DFT results

## half-Heusler TiNiSn (space group F-43m)
hybrid DFT (HSE06) results
valence band complexity factor Nv*K* from HSE06: 5.3
HSE06 hole effective mass along the lightest direction: 1.27 m0
largest eigenvalue of the HSE06 hole effective mass tensor: 1.27 m0
min[E_VB1(k) − E_VB2(k)] for the top two valence bands near the VBM (HSE06): 0.00 eV
assured Nv*K* for holes (HSE06): 5.3
assured hole DOS mass mdh calculated with the HSE06 hybrid functional: 3.86 m0